| Compound | Symmetry | Theory | Calculated energy gap [eV] |
|---|---|---|---|
| CsSnCO3F | P-6m2 | HSE | 3.67 |